Formula; Space group; System; Functional; Remark; Result
wurtzite GaN; P63mc; Sn on Ga's site next to a vacancy of Ga, charge 0, spin 1, about Cs symmetry, nucleus: Sn with 4 N at 1.98 to 2.11 Å, part of the defect, 4.62 Å from the atom with the most spin; hybrid DFT (HSE06); the isotropic part lacks core polarization; "¹¹⁹Sn isotropic hyperfine parameter 14.2 MHz; axial component b of the tin-119 hyperfine tensor (A∥ = A_iso + 2b) -0.71 MHz"
bare C54-TiSi2(001); -; "surface Ti atom (bonded to 8 Si, and to N of the adsorbate; 0.1 Å above the adsorbate-free surface's top heavy atom) beside reacted HfCp(NMe2)3 (split into C6H18HfN3 (on Si and Ti) and C5H5 (on Ti)), coverage 0.64 per nm²"; PBEsol ΔSCF on r²SCAN+rVV10 geometries; "its lab check passed, but had no case like this; the thin slab distorts; the surface is metastable, as it has a lower form; its calibration, in a metal, may not carry over; other products may be lower"; EB(Ti 2p3/2) (EF = 0, calibrated to one experimental line) 453.92 eV
HfS2 (P-3m1) with Nb on 2.08% of the Hf sites (3.1×10²⁰ cm⁻³); -; bulk layered crystal, periodic array of neutral dopants, at the undoped r2SCAN+rVV10 lattice, site symmetry 2/m, no spin-orbit coupling; r²SCAN on r²SCAN+rVV10 geometries; "not checked against measurements; another form is close in energy, and other methods may prefer it"; "calculated average energy of the lowest in-gap majority-spin Nb d state, referenced to the valence band maximum 0.79 eV; calculated bottom of the lowest majority-spin Nb d level in the gap (above the valence band edge) 0.69 eV; calculated top of the lowest majority-spin Nb d-derived in-gap level above the valence band maximum 0.83 eV; filling of the lowest in-gap Nb d level (majority spin) 100 %; share on Nb of the lowest majority-spin Nb d level in the gap 60 %"
diffusion of the Si vacancy along the coincidence interface of tetragonal MoSi2(110) with N-terminated wurtzite AlN(000-1); -; surface cell ratio 4:9, misorientation 0.1°, ε1 = -2.8% and ε2 = -3.1% in AlN; DFT (r2SCAN); "this method missed its lab check; an idealized interface"; migration barrier in the easiest direction minus the bulk's, plus the segregation energy -0.38 eV
In-Ga-O in the amorphous phase (In:Ga at. ratio 1:1); -; "Ga atom (bonded to 6 O; 3.33 Å from the defect) at interstitial H (charge +1; as a hydroxyl; nearest metals Ga at 2.4 Å, In at 2.6 Å, In at 2.6 Å, In at 2.7 Å and In at 2.9 Å)"; LAK on r²SCAN geometries; "such values missed their lab check; a learned potential made the glass"; ⁷¹Ga quadrupole coupling constant (C_Q) 19.1 MHz
2H-AlN; -; Ru_{Al}, charge -2, spin 3/2, about C3v symmetry, nucleus: N with 4 Al at 1.88 to 1.90 Å, 3.35 Å from the atom with the most spin; r²SCAN on HSE06 geometries; in a test radical the isotropic part was over 25% off the all-electron value; "isotropic hyperfine parameter A_iso of ¹⁴N 1.50 MHz; dipolar hyperfine coupling T of ¹⁴N (A∥ = A_iso + 2T) 0.28 MHz"
periclase (MgO); -; Ag_{Mg}, charge state -1; DFT (r2SCAN); "such values missed their lab check, which had only other elements; the frozen core may make Mg's shifts 10 to 20% too large"; "initial-state EB(defective) − EB(pristine) for Mg 2p, averaged over 9 atoms 3.0 Å from the defect center -0.30 eV; initial-state EB(defective) − EB(pristine) for Mg 2p, averaged over 2 atoms 4.3 Å from the defect center -0.61 eV"
InGaZnO4 in the amorphous state; -; "O atom (neighbours Zn at 1.93 Å (which has 5 O), In at 2.09 Å (5 O), In at 2.12 Å (4 O), Zn at 2.36 Å (4 O); 4.39 Å from the defect) at an O vacancy holding one H (charge 0; as H on metal; the missing O was bonded to 3 In; nearest metals In at 2.0 Å, In at 2.2 Å, In at 2.3 Å, Zn at 3.1 Å and In at 3.1 Å)"; LAK on r²SCAN geometries; "a learned potential made the glass; the structure isn't a minimum in HSE06; it may ionize in a larger cell; this form is never the stable one in HSE06"; "s-projected atomic spin population (PAW sphere) 0.006 electrons; atomic p spin population (PAW sphere) 0.053 electrons"
alpha-NbO2; -; Mn_{i}; DD-RSH-CAM; this charge state isn't settled; "Mn–O nearest-neighbour bond length for charge +7 2.00 Å; Mn–O nearest-neighbour bond length for charge +1 1.94 Å"
bixbyite In2O3; Ia-3; C on O's site, net spin 1 μB at charge +3 and 0 μB at charge +2; hybrid DFT (HSE06); "it has rearranged away from the named sites; a lower state was found; one charge is never the lowest (negative U); from an extrapolated curve; such barriers missed their lab check, and real ones can be far lower"; "height of the crossing point above the initial-state minimum in the configuration coordinate diagram, electron capture at q = +3 0.01 eV; Marcus activation energy for electron capture by the defect in charge state +3 0.01 eV"
amorphous In-Ga oxide (In:Ga = 1:2); -; "O atom (of a hydroxyl; neighbours Ga at 1.87 Å (which has 4 O), In at 2.17 Å (6 O); H at 1.016 Å; 1.02 Å from the defect) at interstitial H (charge +1; as a hydroxyl; nearest metals Ga at 2.3 Å, In at 2.5 Å, Ga at 2.7 Å, Ga at 2.8 Å and In at 3.1 Å)"; LAK with a full core hole on r²SCAN geometries; "such values missed their lab check; a learned potential made the glass"; "shift in the O K-edge absorption threshold with respect to the same atom without the defect 1.84 eV; E_centroid(with defect) − E_centroid(without defect) for the same atom's O K-edge absorption 1.05 eV"
S on Se's site beside a vacancy of Se in the same plane in free-standing monolayer 2H-WSe2; -; -; rev-vdW-DF2; "a lower bound, as the guest's own compounds aren't counted; not checked against measurements"; "E_form (neutral, W-rich, α-S reservoir) 0.71 eV; E_form (neutral, Se-rich, α-S reservoir) 2.19 eV"
beta-Si3N4; P63/m; Ti on Si's site next to a vacancy of N, on the N site with 3 Si neighbours at a mean 1.73 Å, net spin 1 μB at charge 0 and 0 μB at charge -1; r²SCAN + one-dimensional multiphonon theory with HSE06 coupling; "other routes probably dominate; depends on where the coupling is taken; such values missed their lab check badly, and real capture can be far faster"; hole-capture cross section of the -1 charge state at 300 K, direct multiphonon process 3.2e-19 cm²
m-HfO2(-111) fluorinated to 18.3 F per nm²; -; "reaction Hf(tfac)* + 3 F* → Hf vacancy + HfF3(tfac)(g) (tfac = trifluoroacetylacetonate) at a top Hf atom (originally bonded to 6 F; already out on the surface, 6.3 Å from its lattice site), restructured surface, 1.31 nm² supercell"; ωB97M-V//r²SCAN+rVV10; "not checked against measurements; the surface has many rebuilt forms, and lower ones may exist; the surface is metastable, as it has a lower form"; energy required for desorption of the etch product 3.57 eV
reaction SiH2Cl2* → SiHCl2* + H* on Si-terminated IrSi(011) (axes b < a < c) precovered with 4.4 PF3 per nm²; -; in-plane cell area 1.57 nm²; r²SCAN+rVV10//rev-vdW-DF2; the same calculation in rev-vdW-DF2 missed its lab check on clean surfaces' barriers; "activation barrier relative to the adsorbed reactant 0.39 eV; activation barrier for the back reaction starting from separately adsorbed products 1.01 eV; apparent activation barrier, referenced to the gas-phase reactant 0.02 eV; change in transition-state energy from the clean surface, with both energies relative to the gas 0.53 eV"
cleavage of Si2H6* into SiH3SiH2* + H* on a tetragonal WSi2(112) slab terminated by Si and pre-covered by 4.8 CH3 per nm²; -; in-plane cell area 1.24 nm²; RPBE//rev-vdW-DF2; -; "apparent activation barrier, referenced to the gas-phase reactant 1.59 eV; change in transition-state energy from the clean surface, with both energies relative to the gas 0.99 eV"